Within DFT-r2SCAN, an In atom (with a share of the trapped electrons; neighbours O at 2.09, 2.14 and 2.22 Å; nearest metal In at 2.83 Å; 1.82 Å from the defect) at an O vacancy holding one H (charge -1; as H on metal; the missing O was bonded to 2 In and 2 Ga; nearest metals In at 1.8 Å, Ga at 2.0 Å, In at 2.1 Å, Ga at 2.5 Å and Ga at 3.7 Å) in amorphous oxide of In and Ga in the atomic ratio 1:2 (remark: such values missed their lab check, which had only other elements; a learned potential made the glass; metals trap two of the electrons, and in HSE06 such forms are almost never as stable as charge +1) is found to have a nuclear quadrupole interaction constant C_Q(¹¹⁵In) of -304 MHz and a quadrupolar asymmetry of 0.89.